First-principles data

r2SCAN run on monoclinic Mo7W5 [#10] finished: volume = 15.8 Å³/atom
r2SCAN run on orthorhombic Ca3Ge4Pd4 [#71] finished: energy of formation = -0.78 eV/atom
r2SCAN run on VCrGeC [P-3m1] finished: bulk modulus = 171 GPa
r2SCAN run on tetragonal tantalum (Ta) [#136], no spin finished: energy of formation = 0.16 eV/atom
r2SCAN run on (110)-oriented orthorhombic Cu3NbS2Te2 surface [#35] finished: ionization energy = 4.65 eV
r2SCAN run on monoclinic Ba24O40RuSn7 [#5] finished: density = 5.88 g/cm³, energy above competing phases = 96 meV/atom, cohesive energy = 5.18 eV/atom
r2SCAN, against HSE06's band edges run on monoclinic ordered AgGaSe0.5S1.5 [#5], substitutional Cr on the Ga site finished: defect's donor level, below the conduction-band bottom = 1.34 eV, defect's acceptor level, above the valence-band top = 1.57 eV, defect's deepest level, from the nearer band edge = 0.69 eV, peak of the defect's emission = 1.01 eV, defect's classical barrier to capture = 0.77 eV
HSE06 run on tetragonal ordered Mg0.25Cd0.5Zn0.25Se [#82] finished: calculated least direct gap = 2.23 eV, calculated band gap with spin-orbit coupling = 2.10 eV
r2SCAN+rVV10 run on orthorhombic Na2PRb [#59] finished: shear modulus = 10 GPa, Young's modulus = 25 GPa
r2SCAN+rVV10 run on orthorhombic AgAsSe [#62] finished: volume = 25.1 Å³/atom
RPBE run on (150)-oriented orthorhombic BFeSi surface [#63] finished: adsorption energy of N by RPBE = -0.86 eV
the study of a defect (r2SCAN+rVV10, along one configuration coordinate) run on orthorhombic Au2O10Se3 [#36], substitutional Os on the Se site finished: width of the defect's emission band at half its height, at 300 K = 0.43 eV, defect's Huang-Rhys factor = 6.1